DFT results

Task: estimate the OFR2 result for TiMo3S4Te4 in P3m1 (-1% uniaxial strain along [11-20]).
Answer: theoretical electronic band gap 0.00 eV

Task: estimate the r2SCAN result for ZnHfO3 in R-3.
Answer: εs 19.7

Task: estimate the r2SCAN result for Ca2CuB in R3m.
Answer: intrinsic resistivity at 300 K 26.8 μΩ-cm

Q: What does Stillinger-Weber (force field) give for Cd2Zn3S4Se in R3m?
A: The volume is 22.3 Å^3/atom.

Task: estimate the r2SCAN result for Cd4S2SeTe in R3m (-0.75% uniaxial strain along [1-100]).
Answer: a 4.297 angstrom, cell parameter along the c axis 42.48 angstrom, mass per unit volume 5.254 g/cm3, mean NN distance 2.603 angstrom, d_min(Cd–first shell) 2.533 angstrom and distance from Cd to its farthest first-shell neighbor 2.822 angstrom

Task: estimate the LDA result for Cs2MgSnTe4 in I-42m (remark: doubtful: it includes the strain energy of another functional's geometry).
Answer: formation energy per atom -0.75 eV per atom

Q: What does LDA give for Sr2AuSb in P4/mmm (remark: without LO-TO splitting)?
A: The highest phonon wavenumber at q = 0 (without LO–TO splitting) is 162 cm⁻¹.

Task: estimate the SOGGA result for MgSnZn3O5 in Imm2.
Answer: average DOS within approximately ±0.2 eV of the Fermi level 0.043 states/eV per atom

Task: estimate the Stillinger-Weber (force field) result for Cd3Zn2Se4Te in Cm (at 6 GPa).
Answer: min. optical phonon freq. at Γ (imag. as negative) 59.70 cm⁻¹

Q: What does vdW-DF3-opt1 give for Au3SF2 in Immm (+2.4% uniaxial strain along [100])?
A: The average DOS within approximately ±0.2 eV of the Fermi level is 0.254 states/eV per atom, the strain energy per atom is 1.976 meV atom⁻¹ and the uniaxial stress (tension positive) is 1.682 GPa.

Task: estimate the PBE0 result for Li2LaAlO4 in I-42m.
Answer: theoretical Eg (direct) 7.463 eV

Task: estimate the revTPSS result for TiSi4C5 in I-4 (+3.6% biaxial strain in the (001) plane).
Answer: volume 11.3 Å^3/atom